First-principles data

SnZrMg2O6 (Fm-3m) / rSCAN / formation energy: -2.26 eV/atom
RuCuAg (P3m1) / PET-OMat-S (machine-learned potential) / formation energy: 0.33 eV/atom
HfSi5N8 (I-4) / PET-MAD-S 1.6 (machine-learned potential) / formation energy: -1.20 eV/atom
Al3Ga2BP6 (P3m1) / PET-OMAD-S (machine-learned potential) / formation energy: -0.34 eV/atom